Simulation summary

r²SCAN+rVV10 predicts that an inhibitor layer of (dimethylamino)trimethylsilane (bound by SiMe3(NMe2) → SiC5H14N* + ½ H2) on bare Cu(111) (1.48 nm² cell) (remark: this method missed its lab check on layers' densities and losses; this layer may not form) has a ΔE_rxn per added molecule, 0 → 0.7 nm⁻² of -0.10 eV, a ΔE_rxn per added molecule, 0.7 → 1.3 nm⁻² of -0.02 eV and a ΔE_rxn per added molecule, 1.3 → 2 nm⁻² of 0.01 eV.
r²SCAN+rVV10 on rev-vdW-DF2 geometries predicts that an ordered monolayer of the phosphonic acid C4H11O3P (R-PO(OH)2 → RPO3* + H2, R = butyl) on clean W(110) (remark: not checked against measurements; a small difference, which magnifies errors) has a differential reaction energy per molecule from 3.54 to 4.04 molecules/nm² (negative = favorable) of -4.1 eV and a differential reaction energy per molecule from 4.04 to 4.72 molecules/nm² (negative = favorable) of -3.9 eV.